First-principles data

* InAl2PAs2 [Imm2]: PET-MAD-S 1.6 (machine-learned potential) formation energy from the elements -0.56 eV per atom
* Hf3MoN4 [Imm2]: rVV10 (remark: doubtful: it includes the strain energy of another functional's geometry) formation energy from the elements -1.35 eV per atom
* AuAgGa6 [R-3m]: r2SCAN+rVV10 (remark: doubtful: it includes the strain energy of another functional's geometry) formation energy from the elements 0.08 eV per atom
* ZrSiC2 [P63mc]: GGA-PBEsol formation energy from the elements 0.00 eV per atom